Task: estimate the OFR2 result for BeCu2GeTe4 (I-4).
Answer: volume 25.0 Å³/atom

Q: What does PBEsol give for orthorhombic ordered In0.2Al0.8N (Imm2) (-1% (001) biaxial strain)?
A: The volume is 11.2 Å³/atom.

Task: estimate the SCAN+rVV10 result for tetragonal Ni5SiAs (P4/mmm) (+0.5% uniaxial strain parallel to [001]).
Answer: volume 11.3 Å³/atom

Q: What does r2SCAN give for orthorhombic Ag2HgGeSe2Te2 (Fmm2)?
A: The volume is 29.4 Å³/atom.

Task: estimate the LDA result for monoclinic CuHg2GaSe3S (Cm).
Answer: volume 23.5 Å³/atom

Q: What does rVV10 give for tetradymite-type Bi2Te2Se (R-3m) (-3% uniaxial strain parallel to [1-100])?
A: The volume is 33.7 Å³/atom.

Q: What does r2SCAN give for monoclinic CsRb2Ir3Te6 (Cm)?
A: The volume is 30.1 Å³/atom.

Q: What does MS-B86bl give for cubic W3Ti (Pm-3n)?
A: The volume is 16.0 Å³/atom.

Task: estimate the LDA result for PtAu (P63/mmc).
Answer: volume 15.8 Å³/atom

Task: estimate the PET-OMAD-S (machine-learned potential) result for rhombohedral Ge5SSe3Te (R3m).
Answer: volume 22.3 Å³/atom

Q: What does HISS give for SnSiGe2 (Pmc21)?
A: The volume is 24.3 Å³/atom.

Q: What does r2SCAN give for orthorhombic HfTi2Ag2NiAl3 (Amm2)?
A: The volume is 16.2 Å³/atom.

Task: estimate the rVV10 result for trigonal MoTaSnSe6 (P3m1).
Answer: volume 23.7 Å³/atom

Q: What does PET-OMat-S (machine-learned potential) give for trigonal SrCa2Se3 (P-3m1)?
A: The volume is 28.1 Å³/atom.

Task: estimate the HSE06 result for tetragonal CsZn4BiAs2 (P4/mmm) (-2% uniaxial strain parallel to [001]).
Answer: volume 25.6 Å³/atom

Q: What does PET-OMat-S (machine-learned potential) give for Ag2HgSiS2Se2 (C2)?
A: The volume is 24.7 Å³/atom.

Q: What does r2SCAN give for tetragonal ordered Ge0.75Sn0.25 (P-4m2)?
A: The volume is 25.8 Å³/atom.

Task: estimate the r2SCAN+D3(BJ)-ATM result for SiBiTe3 (R-3).
Answer: volume 33.9 Å³/atom

Task: estimate the r2SCAN+SOC result for tetragonal Ta2VC3 (P4/nmm).
Answer: volume 10.5 Å³/atom

Q: What does rVV10 give for trigonal VZr2S6 (P-31m)?
A: The volume is 21.3 Å³/atom.

Q: What does r2SCAN+D3(BJ)-ATM+SOC give for tetragonal Y2Ag3 (I4/mmm)?
A: The volume is 22.0 Å³/atom.

Task: estimate the r2SCAN result for orthorhombic MgHfAg4 (Cmmm) (at p = 6 GPa).
Answer: volume 17.1 Å³/atom

Task: estimate the PBEsol result for tetragonal LuSc3N4 (P4/mmm).
Answer: volume 11.7 Å³/atom

Task: estimate the HSE06 result for rhombohedral In4NP2As (R3m) (at p = 8 GPa).
Answer: volume 21.6 Å³/atom

Task: estimate the PBEsol result for tetragonal TiVGe (P4/nmm).
Answer: volume 14.6 Å³/atom

Q: What does Stillinger-Weber (force field) give for Zn5S3Se2 (R3m)?
A: The volume is 21.0 Å³/atom.

Q: What does HSE06 give for monoclinic CaSn2 (P21/m)?
A: The volume is 27.7 Å³/atom.

Q: What does PBEsol give for tetragonal ZrTiAu (I4mm)?
A: The volume is 18.5 Å³/atom.

Task: estimate the optB88-vdW result for tetragonal Sr3CaRu4P4 (I4mm).
Answer: volume 23.5 Å³/atom

Q: What does PET-OMAD-S (machine-learned potential) give for Si5C (Imm2)?
A: The volume is 16.2 Å³/atom.

Task: estimate the SevenNet-l3i5 (machine-learned potential) result for K2PtCl6-type K2RuBr6.
Answer: volume 32.5 Å³/atom

Q: What does PBEsol give for tetragonal TiIrCu (I4mm)?
A: The volume is 13.7 Å³/atom.